At the PET-MAD-S 1.6 (machine-learned potential) level, PbSiC₂ [Pmm2, no. 25] (remark: doubtful: it includes the strain energy of another functional's geometry) shows a heat of formation of 0.9 eV atom⁻¹.

At the DFT (PBE) level, ZnSnPb₂O₄ [I4mm, no. 107] (remark: doubtful: it includes the strain energy of another functional's geometry) shows a heat of formation of -1.2 eV atom⁻¹.

At the MACE-MPA-0 (machine-learned potential) level, AgCuBi₂ [Immm, no. 71] shows a heat of formation of 0.2 eV atom⁻¹.

At the rVV10 level, Zr2Rh4AlBi [R-3m] shows a heat of formation of -0.7 eV atom⁻¹.